Calculated properties

[PBE0-D3(BJ)//ωB97X-D3(BJ)] gas-phase ligand exchange Rh(acac)3 + AlH3 → RhH(acac)2 + AlH2(acac), acac: acetylacetonate (remark: not checked against measurements): reaction enthalpy at 298 K = -197.9 kJ/mol